r²SCAN+rVV10 predicts that HfTiSe$_{2}$Te$_{2}$ (space group P3m1) (at 1.5 GPa) has a V/N of 25 Å³/atom. PET-MAD-S 1.6+D3(BJ) (machine-learned potential) gives YInCl$_{6}$ (space group C2/c) a V/N of 28 Å³/atom. GGA-PBEsol gives CaInSn (space group P63/mmc) (at 1 GPa) a V/N of 26 Å³/atom. r²SCAN+D3(BJ) predicts that As$_{2}$SSe$_{2}$ (space group C2/m) (at 0.5 GPa) has a V/N of 23 Å³/atom.